TiTaMo₃(010) surface (space group #42), 9.1 Å film by BEEF-vdW -> work function φ 4.76 eV
BiSb₃As₄Se₄ (space group #8) by DFT (LDA) -> calculated bandgap energy 0.00 eV